Calculated properties

r²SCAN+rVV10 predicts that a loss peak (mostly the O-H stretch of hydrogen-bonded OH bonded to two Hf) in the infrared difference spectrum (after less before, reacting groups only, field normal to the surface, 20 cm-1 line width) of the step O-H* + SiMe3(NMe2) → O-SiMe3* + HNMe2 on amorphous HfO2 with 6.7 OH/nm² (cell area 1.2 nm²) (remark: such values missed their lab check in r2SCAN+rVV10; one small patch, and a learned potential made the glass; the product may have lower forms) has a harmonic frequency of 3528 cm⁻¹.
r²SCAN+rVV10 with HSE06 band edges predicts that the Ir_Cd defect in wurtzite CdSe (remark: a charge may not be stable) has a maximum stable charge state, q_max of 2 e.
B2GP-PLYP-D3(BJ)//ωB97X-D3(BJ) predicts that the gas-phase dissociative ionization e⁻ + MoCl4(thf)2 → MoCl3(thf)2⁺ + Cl + 2 e⁻ (thf: tetrahydrofuran) (remark: not checked against measurements) has a minimum energy thermochemically required for the reaction at 0 K of 9.16 eV.
DD-PBE0 on HSE06 geometries predicts that the Mo_Ti defect in rutile (TiO2) (charge 0, spin 1, about C2h symmetry, nucleus: Mo with 6 O at 1.97 to 2.05 Å, part of the defect and with the most spin) (remark: transition-metal guests' couplings missed their lab check; the orbital term is left out, and may be large) has an A_iso(⁹⁵Mo) of 68.8 MHz and an anisotropic ⁹⁵Mo hyperfine constant b (A∥ = a + 2b) of -14.9 MHz.
r²SCAN+rVV10 predicts that the etch step (*Ge)2GeI2 → the surface without it + GeI2(g) (GeI2 leaving; once the site has reacted with 1 HI) on germanium (100) surface in the 2×1 reconstruction with one hydrogen atom at each end of every dimer (1.28 nm² surface cell) (remark: the saddle may be that of another motion) has a change in outward dipole moment per cell from the initial surface to the transition state of -0.25 e Å.
r²SCAN+rVV10 predicts that a C atom (in C4H10Al; bonded to 2 H, C and Al; one of 2 alike) of reacted AlEt3 (split into C4H10AlCl (with Cl from the slab, with no bond to the surface) and C2H5 (on Si)) on Si0.5Ge0.5(100)-(2×1):Cl with one Cl per dimer atom (at a coverage of 0.82/nm²) (remark: one random arrangement of the alloy; other products may be lower) has a C–H bond length of 1.10 angstrom, a carbon–carbon bond length of 1.53 angstrom, a C–Al bond length of 1.96 angstrom and a z − z(top heavy atom of the adsorbate-free surface) of 3.0 angstrom.
PBE0-D3(BJ) on r²SCAN+rVV10 geometries gives the reaction C=C + HCl → C(Cl)-CH of one molecule with one C=C bond in hydrogenated amorphous carbon (a-C:H, 36 at.% H, C96H54 cell) (at one 1.37 Å bond picked for a low product, with the attacked C bonded to 1 H and 2 C, and the double bond's other C to 3 C at angles of 108° and 127° to the bond) (remark: the same calculation in r2SCAN+rVV10 missed its lab check on reaction energies; the glass is a bond-switching model) a reaction energy relative to the gas-phase molecule and the pristine glass (negative = exothermic) of -1.70 eV.
r2SCAN predicts that vanadium interstitial in amorphous W64B20N16 (geometry-optimized from the largest cavities, site average) (remark: a learned potential made the glass) has a net Bader charge on V at the saddle point of the lowest-barrier jump of 1.08 e, a V_Bader(V) at the lowest-barrier saddle point of 9.6 Å^3, a magnetic moment of V at the saddle point of the lowest-barrier hop of 0 Bohr magnetons and a distance from V to its nearest atom at the easiest hop's saddle of 1.99 angstrom.
r²SCAN on HSE06 geometries predicts that the Si_C-Sc_Si complex in 4H-SiC (space group No. 186) (4H polytype, charge 0, spin 1/2, on the quasi-cubic site of C and the quasi-cubic site of Si, about C3v symmetry, nucleus: C with 4 Si at 1.86 to 1.89 Å, 3.18 Å from the atom with the most spin, mean of 6 alike) (remark: in a test radical the isotropic part was over 25% off the all-electron value) has a ¹³C isotropic hyperfine parameter a_iso of -1.48 MHz and a b(¹³C) (where A∥ = a + 2b) of -0.20 MHz.
RPBE//rev-vdW-DF2 predicts that HCHO(a) → HCO(a) + H(a) on Ir(111) precovered with 1.9 hexafluoroacetylacetonato ligands/nm² (1.61 nm² cell, hfac: hexafluoroacetylacetonate) (remark: any barrier to entering the layer is left out; the saddle is mainly another motion than the bond's breaking) has a transition-state energy relative to the gas-phase reactant of 0.54 eV.
DD-PBE0 on HSE06 geometries gives the O_i-Hf_Al complex in alpha-Al2O3 (space group No. 167) (charge +2, spin 1/2, about C1 symmetry, nucleus: O with 4 Al at 1.89 to 1.95 Å, 2.27 Å from the atom with the most spin) an isotropic ¹⁷O hyperfine constant A_iso of -8.55 MHz, a ¹⁷O dipolar hyperfine coupling T (A∥ = a_iso + 2T) of -7.16 MHz, an oxygen-17 quadrupole coupling constant (QCC) of -2.63 MHz and an atomic spin population (Voronoi partitioning) of 0.036 electrons.
r2SCAN predicts that the Mo_i defect in hafnon (HfSiO4) (at the energy minimum of the migration path) (remark: the supercell may bias an open shell's anisotropy; not checked against measurements) has a minimum principal component of the elastic dipole tensor, charge state +2, Fermi level at the valence band maximum (positive for expansion) of 12.5 eV, a second-largest principal value of the elastic dipole tensor Pij at q = +2 with the Fermi level at the valence band edge (positive sign for expansion) of 13.7 eV and a maximum eigenvalue of the elastic dipole tensor Pij for q = +2 and EF = E_VBM (positive = expansive) of 26.8 eV.
r²SCAN+rVV10 gives Co5 supported on trimethylsilylated α-cristobalite SiO2(101) with OSiMe3 and OH surface densities of 2.4 and 2.4 nm⁻², respectively (remark: this method missed its lab check; reactions weren't searched for, so a lower one may exist) an energy of the surface-bond-breaking configuration relative to the lowest-energy intact configuration of -1.91 eV.
PW6B95-D3(BJ)//ωB97X-D3(BJ) gives the gas-phase ligand exchange Mo((CH3)3CN)2(N(CH3)2)2 + SiH(CH3)3 → MoH((CH3)3CN)2(N(CH3)2) + Si(CH3)3(N(CH3)2) (remark: not checked against measurements) a heat of reaction ΔH at 298 K of 2.5 kJ mol⁻¹.
rev-vdW-DF2 predicts that the reaction RuCp2* → Ru(cyclo[CCHCHCHCH])(Cp)* + H* on Ru(10-15) precovered with 1.8 (Cp) per nm² (surface cell area 1.69 nm²) has a C–H distance in the transition state, breaking bond of 1.49 angstrom, an abs(ν_imag) at the TS, rigid slab of 798 cm⁻¹, a net charge on the adsorbate at the saddle point (Bader partitioning) of -0.83 e and a ZPE correction to the forward barrier of -0.14 eV.
LC-ωPBE-D3(BJ)/SMD//B3LYP-D4 predicts that the reaction of the F⁻ anion with SiF3–NHBH2 (model compound for SiBN) that cleaves the Si–N linkage in water (3 extra explicit H2O, [etchant] = 1 M, associative pathway) (remark: this method missed its lab check) has a Gibbs free energy of the reactant complex relative to the separated reactants at 25 °C of 25.7 kJ mol⁻¹, a Gibbs free energy at 25 °C of adduct intermediate Int1 referenced to the infinitely separated reactants of -23.1 kJ mol⁻¹, a ΔG‡(TS2) with respect to the separated reactants for Si–O bond formation at 25 °C of -1.2 kJ mol⁻¹, a ΔG of the second intermediate vs. separated reactants (adduct, 25 °C) of -8.8 kJ mol⁻¹, a Gibbs free energy at 25 °C of the 3rd activated complex (Si-N bond scission plus 3 hydrogen transfers) minus that of the isolated reactants of 47.6 kJ mol⁻¹ and a ΔGPC relative to isolated reactants (T = 25 °C) of -65.7 kJ mol⁻¹.
HSE06-D3(BJ)//r²SCAN+rVV10 predicts that the reaction ZnEt2 → ZnEt* + Et* (dissociative adsorption) on InP(110) surface without adsorbates (1.47 nm² surface cell) (remark: not checked against measurements) has an adsorption energy before reaction (negative if bound) of -1.28 eV, an energy of reaction, from isolated reactants to product of -1.64 eV and an energy of reaction from isolated reactants to product, at the best site identified of -1.73 eV.
LAK on r²SCAN+rVV10 geometries gives 2H-WSe2 (P63/mmc) doped on the Se site to F/(F + Se) = 6.25% (2.0×10²¹ cm⁻³) (bulk layered crystal, periodic neutral dopants, undoped r2SCAN+rVV10 lattice, site symmetry m, no SOC) (remark: not checked against measurements; another form is close in energy, and other methods may prefer it) a ΔE on doping (lowest sublevel of the split CB edge, majority spin) of -0.072 eV, a spectral weight of the lowest majority-spin level of the split conduction band minimum of 45 %, a shift of the second-lowest majority-spin component of the split CBM relative to the undoped CBM of 0.140 eV, a SW of the second-lowest conduction-band-edge sublevel, majority spin of 22 %, a ΔE on doping of the third-lowest level into which the CB edge splits, majority spin of 0.279 eV and a spectral weight of the third-lowest level into which the conduction band edge splits, majority spin of 15 %.
PBEsol predicts that the band of the symmetric Si-O stretch of O bonded to C and Si (mixed with the O-C stretch of CH2 bonded to C and O; Ga-O stretch of O bonded to Ga and Si; one mode per cell) at the reacting site after the step O-H* + Si(OEt)4 → O-Si(OEt)3* + EtOH on amorphous InGaZnO4 with 6.9 OH per nm² (1.2 nm² cell) (remark: not checked against measurements; one small patch, and a learned potential made the glass; the product may have lower forms; rough, from few k-points) has a total in-plane IR intensity per cell (both components added) of 55 km/mol.
r²SCAN+rVV10 gives a neutral N atom on Si's site in H-terminated Si(001)-(2×1) under −3.0% biaxial strain (2.22 nm² supercell) a change in the cell's outward dipole (with N in the top atomic layer, without that site's H, from the slab with N in the ninth atomic layer) of 0.00 e Å.
LDA gives RP Sr5Hf4O13 (at 0 K, fixed strain, monodomain, Cmc2_1 at zero stress, axes a ≤ b from the undistorted RP cell) (remark: not checked against measurements) a lowest principal static k-value of 20.8, a middle eigenvalue of the static dielectric tensor of 24.3 and a max. principal static k-value of 28.9.
HSE06 predicts that the Se_O defect in orthorhombic ZrPbO3 (4f site with 2 Zr neighbours at a mean 2.05 Å) (remark: a lower state may be missing; a further charge may be stable) has a maximum stable charge state, q_max of 6 e.
a mean-field microkinetic model on rev-vdW-DF2 (worse than guessing on published processes) gives thermal ALD of Ni2Si on Ni-terminated δ-Ni2Si(100) (axes b < a < c) from Ni(iPr-amd)2, then Si3H8 (doses: 10 Pa for 2 s then 100 Pa for 10 s, with 5 s purges, iPr-amd: N,N'-diisopropylacetamidinate) (remark: this model missed its lab check; growth from the precursor alone may be false; the model has no sink for the precursor's carbon, so any that stays limits growth; saturation is unsure, as dense layers rebuild the surface; no growth of Ni2Si, with solid C favoured; that may be false, as this functional puts deposition too far uphill; not yet steady) a net Ni growth per cycle at 100 °C of 0.11 atoms/nm² and a net Si growth per cycle at 100 °C of 0.22 atoms/nm².
rev-vdW-DF2//r²SCAN+rVV10 gives the reaction O-H* + O-Zr(C5H5)(NMe2)2* → (O)2Zr(C5H5)(NMe2)* + HNMe2 (later ligand exchange; following O-H* + ZrCp(NMe2)3 → O-Zr(C5H5)(NMe2)2* + HNMe2; the grafted Zr is bonded to one O and one OH of the surface) on hydroxylated h-La2O3(0001) with 10.0 OH/nm² (1.20 nm² surface cell) (remark: not checked against measurements; may be largely strain; other bonds change too) a reaction energy including product desorption of 0.30 eV, a reaction energy to the adsorbed products, before desorption of -0.26 eV and a product desorption energy of 0.56 eV.
r²SCAN+rVV10//rev-vdW-DF2 gives SiH3Cl on tetragonal MoSi2(112), Si-terminated, precovered with N(CH3)2 (4.0 nm⁻²) (surface cell area 1.24 nm²) (remark: the same calculation in rev-vdW-DF2 missed its lab check on clean surfaces) an adsorption energy (negative values indicate binding) of -0.33 eV and a weakening of adsorption relative to the clean surface (positive if weaker) of 0.01 eV.
HSE06 gives the O_N-Li_Al complex in wurtzite AlN (charge 0, spin 1/2, about Cs symmetry, nucleus: N with 3 Al at 1.89 Å and 1 Li at 2.35 Å, with the most spin) an a_iso(¹⁴N) of 21.1 MHz, a ¹⁴N dipolar HFCC A_dip (A∥ = A_iso + 2A_dip) of 34.4 MHz, a ¹⁴N nuclear quadrupole coupling constant of 5.45 MHz, an EFG asymmetry parameter η of 0.01, an atomic spin population (Voronoi partitioning) of 0.738 electrons and a s-projected spin magnetization within the atom's PAW sphere of 0.017 electrons.
r2SCAN gives an In atom (bonded to 6 O; 3.98 Å from the defect) at an O vacancy holding one H (charge +1; as H on metal; the missing O was bonded to 1 In, 1 Ga and 2 Zn; nearest metals Ga at 1.9 Å, Zn at 2.3 Å, In at 2.5 Å, Zn at 2.6 Å and Ga at 3.2 Å) in In-Ga-Zn oxide (amorphous, 3:2:1 metal atomic ratio) (remark: such values missed their lab check, which had only other elements; a learned potential made the glass; includes a lasting rearrangement of the glass; the sign means little, as η is near 1) a nuclear quadrupole interaction constant C_Q(¹¹⁵In) of 169 MHz and an EFG asymmetry parameter η of 0.90.
optB86b-vdW on r²SCAN geometries gives Rh hopping between interstitial positions in AlTa2C (space group No. 194) (remark: not checked against measurements) an in-plane migration barrier, (001) plane of 0.56 eV, an Em (3D), upper bound of 9.29 eV and a solution energy at the highest saddle point, relative to bulk Rh of 0.87 eV.
rev-vdW-DF2 gives the reaction SiH2F2* → SiH2F* + F* on Co/Si-terminated CoSi2(110) (remark: a lower path, on which other bonds change too, may exist; it probably has a faster way to split; a reactant or product has no intact minimum) a Si–F distance in the transition state, breaking bond of 1.76 angstrom, an abs(ν_imag) at the TS, rigid slab of 63 cm⁻¹ and a net charge on the adsorbate at the saddle point (Bader partitioning) of -0.46 e.
HSE06 gives the Cd_Sr defect in Aurivillius-phase Ta2Bi2SrO9 (space group No. 36) a shortest Cd–O separation, defect charge 0 of 2.31 angstrom and a Δr(Cd) from the lattice site, q = 0 of 0.09 angstrom.
HSE06 (relaxed in HSE06) + transition-state theory with r²SCAN prefactors predicts that H at an interstitial site in amorphous In-Sn oxide (In:Sn = 5:1 at. ratio) (remark: a learned potential made the glass; the activation energy is too high, to judge by measurements on In-Ga-Zn oxides) has a sample-to-sample σ of the diffusion activation energy Ea(D), charge +1, temperature range 100–400 °C of 0.11 eV.
HSE06 ΔSCF predicts that an In atom (bonded to 5 O at 2.05 to 2.32 Å; 2.2 Å from the defect's centre; 3.8 Å into the amorphous In3GaZn2O8 from the interface) at an O vacancy with added 2 H (charge +4; 2.1 Å into the amorphous In3GaZn2O8 from the interface) in a stack of a-HfO2-coated a-In3GaZn2O8 (remark: atoms' shifts narrowly missed their lab check; one small model of the interface; includes a wider rearrangement of the stack; the passivant doesn't stay bonded at the defect) has an In 3d chemical shift from the average binding energy in the bulk-like region of the amorphous In3GaZn2O8 in the absence of the defect of 1.43 eV.